compound & space group & functional & result \\
\hline
Cr2 Cu2 Ge1 O6 & C2/m & r2SCAN+U & crystal density 5.18 g/cm^3; E_hull (compound itself excluded from the hull) 56 meV/atom \\
Fe1 O6 Ru1 Sr2 & P1 & hybrid DFT (HSE06) & calculated band-gap energy 2.36 eV \\
LaMnF6 & P4/nmm & r2SCAN+U & volume per atom 16.2 Å³ per atom \\
PuCmFe4 & F-43m & DFT (r2SCAN) & crystal density 12.01 g/cm^3; E_hull (compound itself excluded from the hull) 36 meV/atom; cohesive energy per atom 4.25 eV/atom; D(EF) 0.87 per eV per atom \\